Calculated properties

HISS + transition-state theory with a kT/h prefactor predicts that V_O near the a-Al<sub>2</sub>O<sub>3</sub>/a-InGaZn<sub>4</sub>O<sub>7</sub> interface (0.2 Å into the amorphous Al2O3 from interface 1, total charge 0, reaction: the O vacancy + H2 → 2 H on its cations) (remark: one path at one site in one model; not checked against measurements) has a log10 of the ZPE-corrected forward rate constant in s⁻¹ at 125 °C of 7.3, a log10 of the ZPE-corrected forward rate constant in s⁻¹ at 400 °C of 9.8, a log10(k<sub>rev</sub>/s⁻¹) with zero-point energy correction at 125 °C of -7.2 and a log10(k<sub>rev</sub>/s⁻¹) with zero-point energy correction at 400 °C of 1.2.

r2SCAN meta-GGA predicts that a substitutional S impurity at the N site in β-Si<sub>3</sub>N<sub>4</sub> (3-fold Si-coordinated N site, mean distance 1.74 Å, total magnetic moment 0 μB for q = -1 and 1 μB for q = -2, metastable configuration for q = -1) (remark: it has rearranged away from the named sites; one charge is never the lowest (negative U); this method missed its lab check) has a double acceptor level (-1/-2) above E<sub>v</sub> of 3.62 eV and a double acceptor level (-1/-2) below E<sub>c</sub> of 1.37 eV.

TASK predicts that a near-interface O vacancy in interface model 2 of SiO<sub>2</sub> on Si(001) (at a depth of 0.2 Å in amorphous SiO<sub>2</sub> from interface 1, 2-fold coordinated by Si) (remark: one site in one model; not converged with the cell's size; the same calculation in HSE06 missed its lab check) has an effective correlation energy U (negative for negative-U behavior), charge state +1 of -1.79 eV.

r2SCAN meta-GGA gives a Ga atom (bonded to 4 O; 3.88 Å from the defect) at interstitial H (charge -1; as H on metal; nearest metals Zn at 1.7 Å, In at 1.8 Å, Ga at 2.8 Å, In at 3.2 Å and Zn at 3.2 Å) in amorphous phase of In-Ga-Zn-O with 1:3:2 cation stoichiometry (remark: such values missed their lab check; a learned potential made the glass; the structure isn't a minimum in HSE06; usually not the lowest form at this charge) a ⁷¹Ga quadrupolar coupling constant C_Q of 17.1 MHz and an EFG asymmetry parameter η of 0.69.